Simulation summary

Task: estimate the GGA-PBE result for rocksalt NZr (No. 225) (biaxial ε∥ = +3%, (001) plane).
Answer: average DOS within approximately ±0.2 eV of the Fermi level 0.355 states/eV per atom, average vF 9.498 10⁵ m/s, energy difference ΔE with respect to the unstrained lattice 35.92 meV/atom and average in-plane stress (tensile positive) 14.64 GPa

Task: estimate the revPBE result for WAl3 (I4/mmm).
Answer: average DOS within approximately ±0.2 eV of the Fermi level 0.648 states/eV per atom and average vF 4.019 10⁵ m/s

Task: estimate the GGA-PBE result for trigonal PtS2Se2Ti (No. 156).
Answer: average DOS within approximately ±0.2 eV of the Fermi level 0.342 states/eV per atom

Task: estimate the GGA-PBE result for rhombohedral N5Nb3Zr2 (No. 166).
Answer: average DOS within approximately ±0.2 eV of the Fermi level 0.421 states/eV per atom

Task: estimate the DFT-LDA result for monoclinic MoSe4Sn (No. 10).
Answer: average DOS within approximately ±0.2 eV of the Fermi level 0.557 states/eV per atom

Q: What does r2SCAN+rVV10 give for cubic CoMo2 (No. 225) (3 GPa)?
A: The average DOS within approximately ±0.2 eV of the Fermi level is 1.162 states/eV per atom and the average vF is 3.573 10⁵ m/s.

Task: estimate the GGA-PBE result for ZrSeTe (P-6m2) (+2% uniaxial strain along [11-20]) (remark: doubtful).
Answer: average DOS within approximately ±0.2 eV of the Fermi level 0.382 states/eV per atom

Task: estimate the LAK result for orthorhombic Au2CGeO (No. 38).
Answer: average DOS within approximately ±0.2 eV of the Fermi level 0.250 states/eV per atom